Simulation summary

Formula, Space group, System, Method, Result, experiment
IrMgLi2, "P-43m, No. 215", "Cd atom occupying a Mg lattice site (Cd_Mg) (next to 4 Ir, 4 Li and 6 Mg), 1 in 8", DFT (LDA), N(E) within ~0.4 eV of EF 0.339 states/eV per atom, -
SrIrSi, P4/nmm, -, DFT (r2SCAN), N(E) within ~0.4 eV of EF 0.452 states/eV per atom, -
NiCaAsN, "P4/nmm, No. 129", "Ba atom occupying a Ca lattice site (Ba_Ca), 1 in 8", DFT-PBEsol, N(E) within ~0.4 eV of EF 0.388 states/eV per atom, -
ordered Mg0.75Zn0.25Ga, "P-1, No. 2", "neutral Ga on the Zn site (Ga_Zn), 32-atom cell", HSEsol, N(E) within ~0.4 eV of EF 0.311 states/eV per atom, -
MnNb5, "P4/mmm, No. 123", "neutral Nb vacancy (V_Nb) (next to 4 Mn and 10 Nb), 24-atom cell", r2SCAN+SOC, N(E) within ~0.4 eV of EF 1.060 states/eV per atom, -
Zn4AgCu3Li, "Imm2, No. 44", -, HSE03, N(E) within ~0.4 eV of EF 0.238 states/eV per atom; LiAg4Zn4–LiCu4Zn4 mixing energy (I4/mmm endmembers as reference) 13.55 meV per atom, -
In3Rh2La3, "P-1, No. 2", -, hybrid DFT (HSE06), N(E) within ~0.4 eV of EF 0.427 states/eV per atom, -
Sn3GaRh4La2, "C222, No. 21", "Bi atom occupying a Sn lattice site (Bi_Sn) (4-fold site), 1 in 9", BEEF-vdW, N(E) within ~0.4 eV of EF 0.708 states/eV per atom, -
Cu5Sc4Mg, "P4/mmm, No. 123", "neutral Sc vacancy (V_Sc) (site 1 of 2), 40-atom cell", DFT (r2SCAN), N(E) within ~0.4 eV of EF 0.654 states/eV per atom, -
TiNbWAl9, Cm, -, DFT (LDA), N(E) within ~0.4 eV of EF 0.286 states/eV per atom, -
Cu4Ta5Ge4, "P-1, No. 2", -, DFT-PBEsol, N(E) within ~0.4 eV of EF 0.299 states/eV per atom, -
In3Te4, "P-43m, No. 215", "Sn atom occupying an In lattice site (Sn_In), 1 in 12", N12, N(E) within ~0.4 eV of EF 0.457 states/eV per atom, -
RhIr9Fe2, "P4/mmm, No. 123", "neutral Rh vacancy (V_Rh), 48-atom cell", r2SCAN+rVV10, N(E) within ~0.4 eV of EF 0.943 states/eV per atom; near-EF spin polarization 13.13 %; largest on-site spin moment 3.225 μB, -
Mo4HfSc, "F-43m, No. 216", "neutral Mo on the Hf site (Mo_Hf), 24-atom cell", DFT-PBEsol, N(E) within ~0.4 eV of EF 0.700 states/eV per atom, -
AgAuYCa, "F-43m, No. 216", -, DFT-PBEsol, N(E) within ~0.4 eV of EF 0.650 states/eV per atom, -
GaAgMg2Ba, "I4mm, No. 107", "neutral Ba vacancy (V_Ba), 25-atom cell", DFT (LDA), N(E) within ~0.4 eV of EF 0.641 states/eV per atom, -
Bi2Zr6Mg, "P31m, No. 157", -, DFT-PBEsol, N(E) within ~0.4 eV of EF 0.826 states/eV per atom, -
CoFe, R-3m, -, vdW-DF-C09, N(E) within ~0.4 eV of EF 0.924 states/eV per atom; near-EF spin polarization -66.57 %; largest on-site spin moment 2.704 μB, CoFe (Pm-3m): ordered moment = 2.9 μB (for Fe)
Al5Ni3Ru3Ta, "P4mm, No. 99", "Ag atom occupying a Ru lattice site (Ag_Ru) (next to 8 Al, 1 Ni and 5 Ru), 1 in 12", BEEF-vdW, N(E) within ~0.4 eV of EF 0.514 states/eV per atom, -
PdTiGe, "P31m, No. 157", "Si atom occupying a Pd lattice site (Si_Pd), 1 in 9", hybrid DFT (HSE06), N(E) within ~0.4 eV of EF 0.437 states/eV per atom, -
AlNbZrC, "P63mc, No. 186", "Ta atom occupying a Nb lattice site (Ta_Nb), 1 in 8", rev-vdW-DF2, N(E) within ~0.4 eV of EF 0.355 states/eV per atom, -
Al5Co2RhRu2, "Pm, No. 6", -, DFT (r2SCAN), N(E) within ~0.4 eV of EF 0.408 states/eV per atom; Ru3Co2Al5–Rh3Co2Al5 mixing energy (P2/m endmembers as reference) -22.88 meV per atom, -
Cu3PdBa2Sb4, "P-4m2, No. 115", "neutral Ba vacancy (V_Ba), 30-atom cell", SG4, N(E) within ~0.4 eV of EF 0.443 states/eV per atom, -
Ni3CuAl4, Pmmm, "Ge substituting for Al (next to 8 Ni), 1 in 16", optB88-vdW, N(E) within ~0.4 eV of EF 0.321 states/eV per atom, -